Simulation summary

pristine GaAs (110) facet, surface Ga atom (bonded to 3 As, and to I of the adsorbate; 0.2 Å below the adsorbate-free surface's top heavy atom) beside reacted SiH2I2 (split into H2ISi (on As) and I (on Ga)), adsorption density 0.74 nm⁻² | PBEsol ΔSCF on r2SCAN+rVV10 geometries (remark: its lab check passed, but had no case like this; other products may be lower) | Ga 2p3/2 core-level shift with respect to the substrate line 0.19 eV
bare β-Ga2O3(010), Ga atom (in C4H10Ga; bonded to 2 C, and to 2 O of the surface) of reacted GaEt3 (split into C4H10Ga (on O) and C2H5 (on Ga)), coverage 0.73 per nm² | r2SCAN ΔSCF on r2SCAN+rVV10 geometries (remark: not checked against measurements; the surface is metastable, as it has a lower form; other products may be lower) | ΔEB Ga 2p3/2 relative to GaEt3 in the gas phase, Ga with 3 C neighbours 0.12 eV | initial-state part of the Ga 2p3/2 shift (relative to Ga bonded to 3 C in gaseous GaEt3) 1.07 eV | final-state (screening) part of the Ga 2p3/2 shift (relative to Ga bonded to 3 C in gaseous GaEt3) -0.95 eV
pristine GaN (10-10) facet, surface Ga atom (bonded to 3 N, and to O of the adsorbate; 0.1 Å below the adsorbate-free surface's top heavy atom) beside intact adsorbed hexafluoroacetylacetone (enol), adsorption density 1.01 nm⁻² | HSE06 ΔSCF on r2SCAN+rVV10 geometries (remark: its lab check passed, but had no case like this; at best metastable, as a reacted form is lower) | Ga 2p3/2 core-level shift with respect to the substrate line 0.49 eV
(101) face of alpha-cristobalite SiO2 carrying 4.9 hydroxyls per square nanometre as single silanols, Ga atom (bonded to O and 2 C, and to O of the surface) of intact adsorbed GaMe2(OiPr), adsorption density 0.61 nm⁻² | HSE06 ΔSCF on r2SCAN+rVV10 geometries (remark: not checked against measurements) | core-level Ga 2p3/2 binding-energy shift (relative to Ga bonded to O and 2 C in gaseous GaMe2(OiPr)) -0.27 eV